Within r2SCAN+rVV10, the Ta2O5(111)/SiO2(110) (I-42d) interface is found to have a shortest interfacial contact distance of 1.67 Å.

Within r2SCAN+rVV10, Sn(100) on Li2CO3(001) (zabuyelite structure) (remark: this method failed a lab check: a work of adhesion's change between two substrates) is found to have an interfacial cleavage energy of 0.300 J m-2, a work of adhesion (capped at twice the metal surface energy) of 0.299 J m-2 and a contact angle θ of 120 degrees.